Simulation summary

## InSn (space group P4/mmm), (110) surface, 11.7 Å film
WC results
remark: doubtful: it includes the strain energy of another functional's geometry
surface energy: 0.56 J/m²

## TiMoN2 (11-20) (space group P-6m2), t_film = 8.5 Å
SevenNet-l3i5 (machine-learned potential) results
surface energy: 1.87 J/m²

## In3Al2PAs4 (space group Cm), (010) surface, 4.2 Å film
DFT-PBE results
surface energy: 0.45 J/m²

## L10 NiFe (space group P4/mmm), (110) surface, 3.5 Å film
DFT-PBEsol results
surface energy: 2.68 J/m²

## B2 CoAl (110), t_film = 14.1 Å
EAM (force field) results
surface energy: 1.28 J/m²

## ordered GaP0.6As0.4 (11-20) (space group R3m), t_film = 4.0 Å
DFT-r2SCAN results
surface energy: 0.63 J/m²

## ordered InAs0.8Sb0.2 (100) (space group I-4m2), t_film = 6.6 Å
MACE-MPA-0 (machine-learned potential) results
surface energy: 0.46 J/m²

## CoNiAl2 (001) (space group P21), t_film = 4.6 Å
DFT-PBEsol results
surface energy: 2.13 J/m²